Calculated properties

clean TiN(100), surface Ti atom (bonded to 5 N, and to 2 C of the adsorbate; 0.1 Å below the adsorbate-free surface's top heavy atom; one of 2 alike) beside intact adsorbed pyridine, coverage 0.86 per nm²
functional: PBEsol ΔSCF on r2SCAN+rVV10 geometries
remark: its lab check passed, but had no case like this
ΔBE(Ti 2p3/2) vs. the substrate peak: 0.08 eV

clean (001)-oriented C54 TiSi<sub>2</sub> surface, surface Ti atom (bonded to H and 8 Si, and to C of the adsorbate; level with the adsorbate-free surface's top heavy atom) beside intact adsorbed AlEt3, coverage 0.64 per nm²
functional: PBEsol ΔSCF on r2SCAN+rVV10 geometries
remark: its lab check passed, but had no case like this; the thin slab distorts; the surface is metastable, as it has a lower form
ΔBE(Ti 2p3/2) vs. the substrate peak: 0.50 eV